First-principles data

1. CaAg2O4 (space group I41/a): r2SCAN in-plane (ab) hole effective mass 3.7 m_0, effective hole mass along the crystallographic c axis 7.7 m_0
2. CsAmCl6 (space group R-3m): r2SCAN+rVV10 electron effective mass m* 2.50 m_0
3. SrCaGa3 (space group Cmcm): r2SCAN ε1 at 633 nm -1.4, absorptive part ε2 of the complex permittivity for 633 nm light 19
4. AgPt₂Ca₃ (space group Cmmm, #65): r2SCAN ε1 at 633 nm -13, absorptive part ε2 of the complex permittivity for 633 nm light 12